Calculated properties

[DFT (r2SCAN)] Hf6Ga2Al (space group P-62m): zz component of the Ga electric-field-gradient tensor in its principal axis system = 6.52 ×10²¹ V/m², (Vxx − Vyy)/Vzz at the Ga site = 0.00, magnitude of CQ(Ga) = 27.0 MHz, highest NQR transition frequency for Ga = 13.5 MHz, zz component of the Al electric-field-gradient tensor in its principal axis system = 0.35 ×10²¹ V/m², (Vxx − Vyy)/Vzz at the Al site = 0.00